β-Ga2O3 in C2/m, Li on Ga's site next to Ti on Ga's site, charge +2, spin 3/2, on the Ga site with 4 O at a mean 1.84 Å and the Ga site with 6 O at a mean 2.00 Å, about Cs symmetry, nucleus: Ga with 4 O at 1.82 to 1.89 Å, 3.54 Å from the atom with the most spin, mean of 2 alike; r2SCAN on HSE06 geometries (remark: the ground state is unsure; the isotropic part lacks core polarization; in a test radical the isotropic part was over 25% off the all-electron value); isotropic hf interaction constant a of ⁶⁹Ga -26.6 MHz; anisotropic part (A∥ − a_iso)/2 of the ⁶⁹Ga hyperfine interaction 0.45 MHz
amorphous In-Zn oxide (In:Zn = 2:1), 12 O atoms (those within 4 Å of the defect) at an O vacancy (charge +2; the missing O was bonded to 3 In; nearest metals In at 1.9 Å, In at 2.2 Å, In at 2.5 Å, In at 3.0 Å and In at 3.2 Å); DFT (r2SCAN) (remark: not checked against measurements; a learned potential made the glass; without the cell's charged background, about 0.2 eV higher per unit of positive charge); average defect-induced change in the initial-state O 1s binding energy of the same atoms 0.04 eV
HfNF2* → HfF2* + N* on the Hf/N-terminated HfN(100) surface; RPBE//rev-vdW-DF2 (remark: this method puts whole depositions too far uphill); reaction energy E_rxn, non-interacting separate adsorbates 2.24 eV
amorphous In-Ga-Zn-O (In:Ga:Zn = 5:1:6), hydroxyl's O at interstitial H (charge -1; with two electrons trapped on metals); DFT (r2SCAN) (remark: such values missed their lab check; a learned potential made the glass; most sites may ionize in a larger cell; some sites aren't minima in HSE06; most sites include a lasting rearrangement of the glass; most sites are probably less stable than at charge +1); mean absolute nuclear quadrupole coupling constant C_Q of oxygen-17 across 31 sites 5.45 MHz; smallest absolute ¹⁷O quadrupole coupling constant C_Q among 31 sites 2.79 MHz; maximum magnitude of the ¹⁷O quadrupolar coupling constant C_Q over 31 sites 6.86 MHz; SD (1σ) of abs(C_Q) for ¹⁷O over 31 sites 1.09 MHz; ¹⁷O NMR quadrupolar coupling magnitude abs(C_Q), averaged over the 6 sites with 2 O–In and 1 O–Zn bonds each 4.91 MHz; ¹⁷O NQCC magnitude abs(C_Q), averaged over the 4 sites where it is bonded to 1 In, 1 Ga and 1 Zn 6.03 MHz
Al(CH3)3 adsorbed on Al-terminated Al3Ta(110) precovered with 17.2 Al per nm², 1.4 nm² cell; optB88-vdW//rev-vdW-DF2 (remark: the same calculation in rev-vdW-DF2 missed its lab check on clean surfaces); adsorption energy E_ads (negative = bound) -0.79 eV
a single Ru adatom at an A step (with a square microfacet) of Pd(111); r2SCAN+rVV10 (remark: this method missed its lab check on barriers; the adatom is metastable, as it's lower once it enters or rearranges the surface; the slab's magnetism may be an artefact); upper-terrace surface diffusion activation energy, hop mechanism 0.083 eV; hopping activation energy along the base of the step 0.576 eV; step-descent barrier by hopping, from the upper step edge 0.741 eV; Schwoebel barrier for hopping over the step edge (descent saddle less terrace saddle) 0.802 eV; activation energy for step descent via the exchange mechanism, starting at the upper edge 0.010 eV; saddle-point energy for step descent by exchange relative to the terrace-diffusion saddle point 0.071 eV
ferroelectric orthorhombic hafnium oxide, N-N pair (N_O–N_O), charge +3, spin 1/2, on the O site with 3 Hf at a mean 2.10 Å and the O site with 4 Hf at a mean 2.18 Å, about C1 symmetry, nucleus: O with 3 Hf at 2.04 to 2.16 Å, 2.62 Å from the atom with the most spin; r2SCAN on HSE06 geometries (remark: the electron may be partly the host's own); ¹⁷O quadrupolar coupling constant C_Q 0.87 MHz; spin-up minus spin-down electron count in the atom's Voronoi cell 0.027 electrons
an O vacancy near the interface of SiO2 on relaxed Si0.5Ge0.5(001), 0.0 Å into the amorphous SiO2 from interface 1, at a site bonded to 2 Si; DFT (r2SCAN) (remark: one site in one model; one charge is only metastable; the same calculation in HSE06 missed its lab check); thermodynamic charge-state transition energy (0/-1) from the valence band top of Si0.5Ge0.5 3.10 eV; thermodynamic charge-state transition energy (0/-2) from the valence band top of Si0.5Ge0.5 2.01 eV; thermodynamic charge-state transition energy (-1/-2) from the valence band top of Si0.5Ge0.5 0.92 eV
a Ga vacancy near the interface of SiO2 on the polar faces of GaN, 3.9 Å into the GaN from interface 2, the N face, (000-1), of GaN against SiO2, at a site bonded to 4 N; HISS (remark: one site in one model; a metastable level in HSE06; the defect moves or rebonds away from this site; the same calculation in HSE06 missed its lab check); thermodynamic charge-state transition energy (+1/0) from the valence band top of GaN 0.48 eV
the reaction SiH3Cl* → SiH2Cl* + H* on Si-terminated Mo3Si(110) precovered with 3.0 CO per nm², 1.35 nm² cell; harmonic transition-state theory on rev-vdW-DF2 (remark: this method missed its lab check on clean surfaces' barriers); log10 of the forward rate constant in s⁻¹ at 200 °C 11.4; log10 of the forward rate constant in s⁻¹ at 300 °C 11.7; log10 of the forward rate constant in s⁻¹ at 400 °C 12.0; log10 of the reactive sticking coefficient at 300 °C, neglecting site blocking by the layer 0.0
orthorhombic tantalum(V) nitride, Ta-site Au, on the 8f site with 6 N neighbours at a mean 2.09 Å; r2SCAN with HSE06 band edges (remark: a further charge may be stable); highest thermodynamically stable charge state 0.00 e; q_min (lowest stable charge state) -4 e
a-InZnO (In:Zn = 1:5), O atom (bonded to 3 In and 1 Zn; 2.78 Å from the defect) at an O vacancy holding one H (charge +1; as H on metal; the missing O was bonded to 2 In and 2 Zn; nearest metals Zn at 2.0 Å, In at 2.2 Å, Zn at 2.3 Å, In at 2.4 Å and In at 2.8 Å); DFT (r2SCAN) (remark: not checked against measurements; a learned potential made the glass; without the cell's charged background, about 0.2 eV higher per unit of positive charge; with the core hole its sign may differ); initial-state ΔBE(O 1s) vs. the O mean in the defect-free film 0.27 eV; O 1s binding energy shift without final-state effects, relative to the same atom in the absence of the defect 0.35 eV
zero-bias MIM junction of FE Hf0.5Zr0.5O2(001) (Pca2_1) with Cr(110) on both sides, 8 cation planes thick, ordered alloy, bcc Cr strained to fit the film, abrupt single-domain model, polarization counted from cubic fluorite, at the interface that the polarization points away from; r2SCAN+rVV10 (remark: not checked against measurements; the electrode is strained by up to 5.4%); number of contacts per unit area between film Zr and electrode Cr atoms 16.4 per nm²; length of the shortest contact between zirconium in the film and chromium in the electrode 2.94 angstrom; average length of interfacial contacts between Zr atoms of the film and Cr atoms of the electrode 3.24 angstrom
the gas-phase ligand exchange PtF6 + AlI3 → PtF5I + AlFI2; ωB97X-D3(BJ); Pt-I bond length in the first product (bond formed by the reaction) 2.60 angstrom; Mayer bond index for the Pt-I bond formed in the first product 0.60; q_Hirshfeld(Pt) in product 1 0.81 e; interatomic distance R(Al-F) of the newly created bond in the second product 1.64 angstrom; Mayer bond order of the new Al-F bond in the second product 1.14; Hirshfeld charge at the Al center of the second product 0.50 e
isolated Au adatom at a close-packed step edge of Ir(100); RPBE; step-foot site energy referenced to the terrace -0.036 eV
cubic scandium oxide in Ia-3, Sc-site Zr, charge -1, on the Sc site with 6 O at 2.08 to 2.16 Å, atom: O with 3 Sc at 2.08 to 2.16 Å and 1 Zr at 2.35 Å, 2.4 Å from the defect; r2SCAN ΔSCF (remark: such values missed their lab check); O 1s binding energy shift with respect to the pristine bulk -0.37 eV; O 1s initial-state CLS vs. defect-free bulk -0.24 eV; final-state relaxation contribution to the O 1s BE shift from the perfect-lattice value -0.13 eV